Computed values

## Mo (molybdenum) in Im3̄m, No. 229, substitutional Sc impurity, 1 in every 32 substituted
LDA results
remark: doubtful
density of electronic states g(E) within roughly 0.4 eV on either side of the Fermi level: 0.620 states/eV per atom

## Ag₂BeGeSe₄ in I4̄, No. 82, Cl at the Se position, 1 in every 16 substituted
HSE06 results
calculated largest Eg near the Fermi energy: 0.895 eV
calculated energy of the lowest unoccupied state relative to the highest occupied state: 0.895 eV
cell spin magnetic moment: 1 μB
maximum local spin moment: 0.237 μB

## Ta₂MnF₁₂, neutral F vacancy (site 6 of 6) in a sheet, cell size N_atoms = 30
r²SCAN+rVV10 results
EA: 3.89 eV

## 1T-TiS2 in P-3m1, Se substituting for Ti, 1 in 9
HSE03 results
calculated largest Eg near the Fermi energy: 0.829 eV
calculated energy of the lowest unoccupied state relative to the highest occupied state: 0.829 eV
experiment: undoped TiS2 (CdI2 type, P-3m1): band gap = 0.3 eV (single crystal)

## NiAs-type magnesium telluride in P6₃/mmc, No. 194, (112̄0)-oriented surface, d_slab = 8.4 Å
LDA results
remark: doubtful: it includes the strain energy of another functional's geometry
specific surface energy: 0.47 J/m2

## H2MnSeO5 in C2/c
PBEsol+DMFT results
remark: not the ground state
maximum long-time d-shell magnetic moment in the paramagnetic phase: 4.846 μB
largest unscreened (instantaneous) d-shell local moment: 4.862 μB

## BaSr2SnN in P2/m, Rb substituting for Ba, 1 in 6
SevenNet-0 (machine-learned potential) results
ΔE_sub: 1.74 eV

## ZnHg₂MgSe₄ in I4̄2m, No. 121
PBEsol results
Debye characteristic temperature from elastic data: 182.8 K